Computed values

Task: estimate the DFT-PBEsol result for the Mn_Cu defect in monoclinic AgCu4 in C2/m (substitution level 1/24).
Answer: density of states within about 0.4 eV of the Fermi energy 0.322 states/eV per atom, spin polarisation in the vicinity of the Fermi level -11.37 %, net μ_spin per cell 3.912 μB and largest local magnetic moment (spin contribution) 3.677 μB

Q: What does r2SCAN+D3(BJ) give for the Bi_Te defect (site 1 of 3) in triclinic ordered GaTe0.375Se0.5S0.125 in P1 (substitution level 1/6) (remark: doubtful: it includes the strain energy of another functional's geometry)?
A: The energy of substitution is 1.54 eV.

Task: estimate the DFT-PBEsol result for the Va_Mn^0 defect (site 1 of 4) in trigonal Ti3Mn8Al in P3m1 (supercell size: 36 atoms).
Answer: density of states within about 0.4 eV of the Fermi energy 1.128 states/eV per atom, spin polarisation in the vicinity of the Fermi level 2.98 %, net μ_spin per cell 4.294 μB and largest local magnetic moment (spin contribution) 1.436 μB

Task: estimate the DFT-HSE06 result for a (10-10) slab of FeCo4Pt (thickness ≈ 10 Å).
Answer: calculated Eg 0.00 eV

Task: estimate the optB88-vdW result for cubic Zr12In2BiSb in Fm-3.
Answer: calculated Eg 0.00 eV

Q: What does r2SCAN+rVV10 give for the Va_Te^0 defect (site 2 of 2) in trigonal NbWSe3Te in P3m1 (48-atom cell, μi = μi(pure element))?
A: The formation energy E_f is 2.35 eV.

Task: estimate the DD-PBE0 result for zinc metagermanate ilmenite.
Answer: calculated Eg 4.77 eV

Task: estimate the DFT-PBEsol result for cubic HfTiFeIr(110) surface in F-43m (slab thickness = 4.4 Å).
Answer: mean nearest-neighbor separation 2.459 Å, extent of the slab's atomic coordinates along the surface normal 2.450 Å and separation of the closest pair of atoms 2.397 Å

Task: estimate the DFT-PBEsol result for Hf4Ti2Si3Ge in Amm2.
Answer: bulk modulus 151 GPa

Q: What does DFT-PBEsol give for orthorhombic Sc2NiAs(010) surface in Amm2 (slab thickness = 9.1 Å)?
A: The density of states within about 0.2 eV of the Fermi energy is 1.008 states/eV per atom.

Task: estimate the optPBE-vdW result for monoclinic titanium orthosilicate(010) surface in P21/c (slab thickness = 8.8 Å) (remark: doubtful: it includes the strain energy of another functional's geometry).
Answer: surface energy σ 0.93 J/m²

Q: What does DFT-HSE06 give for a neutral Ga-on-Cu antisite in Pt2CuGa in I4/mmm (32-atom cell)?
A: The density of states within about 0.4 eV of the Fermi energy is 0.189 states/eV per atom.